Relaxed structures from a DFT study of F on O's site next to a vacancy of Ti in TiO2 (P42/mnm)

They can include metastable forms, forms that only their symmetry keeps from distorting, and reference structures, such as a clean host or a free molecule. Many lattices were held, and may come from another functional. Learned potentials proposed many of the starting structures, and made any amorphous part.

A supercell with the defect (1 F, 95 O and 47 Ti atoms, charge -3), relaxed in r2SCAN:
143
Lattice="0 9.1924 8.8595 9.1924 0 -8.8595 0 9.1924 -8.8595" pbc="T T T"
O 7.78 7.794 -14.76
Ti 9.145 9.242 -14.822
O 8.298 5.502 -13.295
Ti 6.895 6.911 -13.288
O 8.294 10.085 -13.278
Ti 9.142 4.546 -11.809
O 7.786 7.797 -11.81
Ti 4.569 9.165 -11.831
O 5.978 10.574 -11.787
O 7.803 12.4 -11.786
Ti 9.163 13.759 -11.816
Ti 6.873 11.472 -10.42
O 8.304 5.512 -10.343
Ti 6.894 6.889 -10.337
O 5.493 8.285 -10.328
O 3.688 10.089 -10.328
O 8.293 10.086 -10.33
O 5.489 12.889 -10.329
O 8.298 14.695 -10.329
F 7.864 3.267 -9.012
O 5.998 6.002 -8.867
O 3.204 7.8 -8.863
O 7.795 7.79 -8.855
Ti 4.619 9.215 -8.875
Ti 9.18 9.19 -8.875
O 5.993 10.588 -8.85
O 5.999 15.181 -8.855
Ti 9.135 0.042 -8.803
Ti 4.637 4.539 -8.801
O 7.802 12.398 -8.849
O 8.347 0.855 -7.384
O 5.451 3.751 -7.384
O 3.685 5.51 -7.381
O 8.287 5.487 -7.408
Ti 2.339 6.936 -7.389
Ti 6.871 6.892 -7.385
O 0.913 8.281 -7.381
O 5.495 8.286 -7.385
O 3.689 10.091 -7.385
O 8.295 10.091 -7.384
Ti 2.296 11.468 -7.385
Ti 6.923 11.517 -7.418
O 5.496 12.89 -7.384
O 8.296 14.697 -7.38
Ti 6.893 16.073 -7.384
Ti 4.646 4.549 -5.961
O 3.197 3.184 -5.901
Ti 9.12 4.525 -5.936
O 1.395 5.992 -5.912
O 6.01 5.997 -5.896
O 3.2 7.797 -5.898
O 7.797 7.791 -5.919
Ti 4.61 9.207 -5.896
Ti 9.19 9.198 -5.9
O 1.401 10.606 -5.896
O 5.993 10.589 -5.915
O 3.196 12.393 -5.919
O 7.798 12.394 -5.91
Ti 4.609 13.778 -5.896
O 5.997 15.182 -5.907
O 5.922 1.326 -5.769
O 7.862 3.267 -5.753
Ti 6.883 2.287 -4.58
Ti 2.314 2.299 -4.429
O 0.905 3.702 -4.435
O 5.488 3.698 -4.417
O 3.688 5.498 -4.414
O 8.321 5.54 -4.41
Ti 2.255 6.85 -4.434
Ti 6.932 6.887 -4.43
O 0.902 8.284 -4.414
O 5.496 8.294 -4.434
O 3.698 10.093 -4.434
O 8.29 10.087 -4.439
Ti 2.29 11.528 -4.43
Ti 6.897 11.485 -4.427
O 0.943 12.916 -4.41
O 5.492 12.884 -4.438
O 3.695 14.677 -4.426
O 5.472 17.442 -4.406
O 3.201 3.19 -2.951
Ti 4.589 4.617 -2.991
O 6.01 5.984 -2.962
O 3.194 7.79 -2.963
Ti 0.02 9.185 -2.993
Ti 4.574 9.17 -2.965
O 1.388 10.606 -2.962
O 5.989 10.584 -2.954
O 7.797 12.393 -2.989
O 1.397 5.994 -2.947
O 7.78 7.81 -2.944
O 3.214 12.375 -2.944
Ti 4.585 13.812 -2.917
O 1.395 15.182 -2.941
O 6.009 15.175 -2.95
O 3.192 16.98 -2.943
Ti 2.294 2.299 -1.478
O 0.916 3.708 -1.484
O 3.7 5.501 -1.476
Ti 2.321 6.919 -1.488
Ti 6.874 6.904 -1.478
O 5.466 8.246 -1.502
O 0.904 8.296 -1.476
O 3.651 10.062 -1.503
O 8.298 10.106 -1.482
Ti 2.308 11.469 -1.479
O 0.907 12.894 -1.47
O 5.51 12.893 -1.48
O 3.693 14.689 -1.494
Ti 2.291 16.079 -1.485
O 0.901 17.481 -1.493
Ti 6.816 11.412 -1.414
O 5.927 10.522 -0.156
O 1.406 1.402 -0.007
O 3.194 3.2 0.005
Ti 4.592 4.587 -0.013
Ti 0.092 4.689 0.004
O 1.405 6.001 -0.005
O 3.19 7.786 -0.009
O 7.777 7.794 -0.006
Ti 4.637 9.232 0.012
O 1.393 10.594 0.005
O 3.197 12.374 -0.006
Ti 0.013 13.8 -0.016
O 1.4 15.189 0.007
O 0.89 3.691 1.452
O 3.705 5.5 1.475
Ti 2.356 6.948 1.519
O 0.904 8.3 1.474
O 5.488 8.281 1.472
O 3.685 10.085 1.471
Ti 2.285 11.489 1.475
O 0.909 12.892 1.48
O 1.409 6.004 2.945
Ti 4.658 9.255 2.938
O 3.188 7.783 2.976
O 1.394 10.593 2.952
Ti 0.006 13.795 2.957
Ti 2.254 6.846 4.41
O 0.89 8.29 4.434
O 3.653 10.068 4.454
Ti 0.025 9.18 5.942
O 1.387 10.605 5.91
